Calculated properties

We ran the Bethe-Salpeter equation for an X-ray absorption spectrum (on r2SCAN's bands) on AlLiCs2F6 (R-3m) and found that its Li K-edge XANES first-peak cross section (BSE) is 3.000 Mb.